{"compound": "β-gallium oxide", "system": "gallium-site germanium complexed with gallium-site titanium, charge +1, spin 1/2, on the Ga site with 4 O at a mean 1.84 Å and the Ga site with 6 O at a mean 2.00 Å, about C1 symmetry, nucleus: Ga with 4 O at 1.83 to 1.87 Å, 3.43 Å from the atom with the most spin", "method": "r²SCAN on HSE06 geometries", "⁶⁹Ga quadrupole coupling constant [MHz]": 14.8, "Voronoi atomic spin population ρ [electrons]": 0.001}
{"compound": "gallium nitride", "system": "molybdenum interstitial, charge +2, spin 1, about Cs symmetry, nucleus: Ga with 3 N at 1.81 to 2.07 Å, 1 Mo at 2.31 Å and 1 Ga at 2.73 Å, 2.31 Å from the atom with the most spin", "method": "DD-PBE0 on HSE06 geometries", "⁶⁹Ga quadrupole coupling constant [MHz]": -84.2, "Voronoi atomic spin population ρ [electrons]": -0.002}